Calculated properties

MgZnSn4O10 (Amm2) by PBEsol -> electron effective mass m* 0.24 m_e
In2Ga3AlP6 (Cm), +1.6% biaxial strain parallel to (100), zero out-of-plane strain by PBEsol -> electron effective mass m* 0.12 m_e
Y2HfGeO7 (Cm), at a pressure of 2.5 GPa by r²SCAN+rVV10 -> electron effective mass m* 0.60 m_e
LiNbO2 (P63/mmc), biaxial ε_∥ = +1%, (0001) plane by r2SCAN -> electron effective mass m* 1.58 m_e
Ag5SbS4 (Cmc21), +2% biaxial strain in the (010) plane by PBEsol -> electron effective mass m* 0.16 m_e
InAlSb2 (P-4m2), +2% biaxial strain in the (110) plane by revPBE -> electron effective mass m* 0.03 m_e
CdI2-type MgCl2, +1.5% biaxial strain parallel to (0001), zero out-of-plane strain by r²SCAN+D3(BJ) -> electron effective mass m* 0.38 m_e
KLiTa2O6 (R3), at 6 GPa by PBEsol -> electron effective mass m* 0.93 m_e